Simulation summary

Crystal & Space group & Case & Functional & Remark & Result \\
\hline
baddeleyite-type HfO2 & - & vacant oxygen site, O site, CN = 4 (Hf), d_avg = 2.20 Å, M = 1 μB (q = +1), 0 μB (q = 0), metastable at q = +1 & r2SCAN meta-GGA & this method missed its lab check & (+1/0) level relative to the valence band maximum 2.94 eV; (+1/0) level's depth below the conduction band minimum 1.64 eV \\
interstitial Na in organosilicate glass (SiCOH) with a CH3/Si ratio of 2/3 & - & mean of per-cell minimum-energy sites & r2SCAN+rVV10 on r2SCAN geometries & not checked against measurements; the glass is a bond-switching model; charge or spin leaves the guest in some cells & (+1/0) level relative to the valence band maximum 5.40 eV \\
cubic Y2O3 & Ia-3 & potassium interstitial & DD-RSH-CAM & the carriers may be the host's own; a lower state may be missing; the host's gap may be too wide; this method missed its lab check & (+1/0) level relative to the valence band maximum 5.84 eV; (+1/0) level's depth below the conduction band minimum 1.24 eV \\
Al_i in amorphous GeO2 & - & mean of per-cell minimum-energy sites & PBEsol on r2SCAN geometries & not checked against measurements; a learned potential made the glass & (+3/+1) level relative to the valence band maximum 0.74 eV \\
B-Nb2O5 & - & tin dopant on a niobium site & HSE06 hybrid DFT & the carriers may be the host's own; a charge may not be stable; the host's gap is unsure; not checked against measurements & (+1/0) level relative to the valence band maximum 0.63 eV; (+1/0) level's depth below the conduction band minimum 3.54 eV \\
4H-SiC & P63mc & interstitial Mo & r2SCAN with HSE06 band edges & a lower state may be missing; less sure for a partly filled d or f shell; a charge may not be stable; an unsure finite-size correction; the host's gap may be too narrow & (+4/+3) level relative to the valence band maximum 0.02 eV; (+4/+3) level's depth below the conduction band minimum 3.12 eV \\
alpha-quartz SiO2 & P3_221 & boron dopant on a silicon site adjacent to a vacant oxygen site, spin magnetic moments of 0 and 1 μB in charge states +1 and 0, respectively, metastable in charge state +1 & HISS & this method missed its lab check & (+1/0) level relative to the valence band maximum 4.38 eV; (+1/0) level's depth below the conduction band minimum 4.60 eV \\
GeSi3 & P-4m2 & interstitial Ru, an ordered alloy & HSE06 hybrid DFT & a lower state may be missing; less sure for a partly filled d or f shell; this method missed its lab check & (+1/0) level relative to the valence band maximum 0.14 eV; (+1/0) level's depth below the conduction band minimum 0.79 eV \\
Zn-substituted h-BN monolayer with an adjacent V_N, Zn on the B sublattice, free-standing & - & - & HSE06 hybrid DFT & such values missed their lab check & (+1/0) level relative to the valence band maximum -0.49 eV; charge-state transition energy E(+1/0) on the absolute vacuum scale -7.05 eV; (0/−1) level relative to the valence band maximum 4.82 eV; charge-state transition energy E(0/-1) on the absolute vacuum scale -1.75 eV \\
rhombohedral YOF & R-3m & interstitial Cu & HSE06 hybrid DFT & a lower state may be missing; less sure for a partly filled d or f shell; the carriers may be the host's own; a charge may not be stable; the host's gap may be too narrow; this method missed its lab check & (+3/+2) level relative to the valence band maximum 0.35 eV; (+3/+2) level's depth below the conduction band minimum 6.28 eV \\
bismuth ad-atom on a single freestanding sheet of 2H-phase MoSe2 & - & - & r2SCAN+rVV10 & such values missed their lab check & (+1/0) level relative to the valence band maximum 0.31 eV; (+1/0) level's depth below the conduction band minimum 1.26 eV; charge-state transition energy E(+1/0) on the absolute vacuum scale -5.27 eV; (0/−1) level relative to the valence band maximum 1.95 eV; (0/−1) level's depth below the conduction band minimum -0.38 eV; charge-state transition energy E(0/-1) on the absolute vacuum scale -3.63 eV \\
m-ZrO2 & - & carbon interstitial & DD-RSH-CAM & a lower state may be missing; this method missed its lab check & (+4/+2) level relative to the valence band maximum 3.15 eV; (+4/+2) level's depth below the conduction band minimum 3.14 eV; (+2/0) level relative to the valence band maximum 4.43 eV; (+2/0) level's depth below the conduction band minimum 1.86 eV \\